When the lanthanum yttrium tin carbide LaY₂SnC (P4/mmm) is calculated with r2SCAN, the C_abs/V of a small sphere in water (400–700 nm) is 13 μm²/μm³ and the C_abs/V of a small sphere in water (700–1350 nm) is 6.4 μm²/μm³. We ran r2SCAN on BaNiN (P4/mmm) and found that its C_abs/V of a small sphere in water (400–700 nm) is 27 μm²/μm³ and its C_abs/V of a small sphere in water (700–1350 nm) is 6.9 μm²/μm³.